Calculated properties

| formula | symmetry | functional | remark | ΔH_f [eV atom⁻¹] |
|---|---|---|---|---|
| Sr2ZrRuO6 | P4/mmm | LDA | doubtful: it includes the strain energy of another functional's geometry | -3.0 |
| TiMoGe | P-62m | PBE | doubtful: it includes the strain energy of another functional's geometry | -0.4 |
| SnReSTe3 | P3m1 | rev-vdW-DF2 | - | 0.0 |
| Pb2InN | Cmcm | LDA | - | 0.2 |